{"formula": "Sn2TiZrS8", "sg": "No. 10", "case": "Cl_S (next to 2 Sn and 1 Ti), 1/16 substitution", "xc": "HSE06+D3(BJ)", "density of states within about 0.4 eV of the Fermi energy [states/eV per atom]": 0.115}
{"formula": "NiCo4Fe3B4", "sg": "No. 35", "xc": "r²SCAN+rVV10", "density of states within about 0.4 eV of the Fermi energy [states/eV per atom]": 0.539, "spin polarization near the Fermi level [%]": -53.41, "maximum site-projected spin moment [Bohr magnetons]": 2.576}
{"formula": "Bi2SnPd6", "sg": "No. 8", "xc": "HSE06", "density of states within about 0.4 eV of the Fermi energy [states/eV per atom]": 0.267}
{"formula": "Co2TaTi", "sg": "No. 123", "xc": "r2SCAN", "density of states within about 0.4 eV of the Fermi energy [states/eV per atom]": 0.725}
{"formula": "CuNb2CS2", "sg": "No. 156", "case": "neutral Cu_Nb (3-fold site), supercell of 24 atoms", "xc": "r²SCAN+SOC", "density of states within about 0.4 eV of the Fermi energy [states/eV per atom]": 0.311}
{"formula": "Y3Zn11", "sg": "C2/m", "case": "neutral O interstitial, 28-atom cell", "xc": "HSE06", "density of states within about 0.4 eV of the Fermi energy [states/eV per atom]": 0.313}
{"formula": "Al12Mn", "sg": "No. 204", "case": "Bi_Mn, 1/4 substitution", "xc": "HSE06", "density of states within about 0.4 eV of the Fermi energy [states/eV per atom]": 0.312}
{"formula": "RuW3", "sg": "No. 223", "xc": "HSE03", "density of states within about 0.4 eV of the Fermi energy [states/eV per atom]": 0.810}
{"formula": "Al4Ba2Si3Ge", "sg": "No. 115", "xc": "r²SCAN+SOC", "density of states within about 0.4 eV of the Fermi energy [states/eV per atom]": 0.307}
{"formula": "V10Ge7", "sg": "No. 162", "case": "Al_Ge (6-fold site), 14.3% Al doping", "xc": "LDA (VWN)", "density of states within about 0.4 eV of the Fermi energy [states/eV per atom]": 0.807}
{"formula": "TaNi6Zn", "sg": "P-6m2", "case": "Al substituting for Zn, 1 in 6", "xc": "PBEsol", "density of states within about 0.4 eV of the Fermi energy [states/eV per atom]": 0.803}
{"formula": "FeHf5Sb2", "sg": "No. 15", "case": "Zn_Fe, 1/4 substitution", "xc": "N12", "density of states within about 0.4 eV of the Fermi energy [states/eV per atom]": 0.884}
{"formula": "Zn2AgHf2", "sg": "No. 127", "xc": "PBEsol", "density of states within about 0.4 eV of the Fermi energy [states/eV per atom]": 0.619}
{"formula": "NbRu3Co2Al4", "sg": "P4mm", "case": "neutral Ru vacancy (next to 8 Al, 2 Co and 4 Ru), 40-atom cell", "xc": "rev-vdW-DF2", "density of states within about 0.4 eV of the Fermi energy [states/eV per atom]": 0.593}
{"formula": "BiSnPt2", "sg": "No. 187", "xc": "r²SCAN+D3(BJ)", "density of states within about 0.4 eV of the Fermi energy [states/eV per atom]": 0.396}
{"formula": "half-Heusler MgNiSb", "sg": "F-43m", "case": "In substituting for Mg, 1 in 8", "xc": "HSE06", "density of states within about 0.4 eV of the Fermi energy [states/eV per atom]": 0.343}
{"formula": "Bi3Ba", "sg": "No. 12", "xc": "HSE06", "density of states within about 0.4 eV of the Fermi energy [states/eV per atom]": 0.220}
{"formula": "CaY3", "sg": "P63/mmc", "case": "Hf substituting for Ca, 1 in 6", "xc": "PBEsol", "density of states within about 0.4 eV of the Fermi energy [states/eV per atom]": 1.661}
{"formula": "Co2CsSe2", "sg": "No. 139", "case": "Zn_Co, 10% Zn doping", "xc": "PBEsol+SOC", "density of states within about 0.4 eV of the Fermi energy [states/eV per atom]": 0.838}
{"formula": "MoW6Nb", "sg": "No. 123", "case": "neutral Mo_W (site 3 of 3), supercell of 32 atoms", "xc": "vdW-DF-cx", "density of states within about 0.4 eV of the Fermi energy [states/eV per atom]": 0.442}
{"formula": "CaPtIn5", "sg": "P4/mmm", "case": "Ge substituting for In (11-fold site), 1 in 20", "xc": "r2SCAN", "density of states within about 0.4 eV of the Fermi energy [states/eV per atom]": 0.342}
{"formula": "NbB2 (niobium diboride)", "sg": "No. 164", "xc": "HSE06", "density of states within about 0.4 eV of the Fermi energy [states/eV per atom]": 0.288}
{"formula": "CuO", "sg": "P42/mmc", "case": "Pb substituting for Cu, 12.5% Pb", "xc": "r²SCAN+SOC", "density of states within about 0.4 eV of the Fermi energy [states/eV per atom]": 0.512}
{"formula": "SnAu5", "sg": "No. 155", "case": "Zr_Sn, 1/4 substitution", "xc": "PBEsol", "density of states within about 0.4 eV of the Fermi energy [states/eV per atom]": 0.329}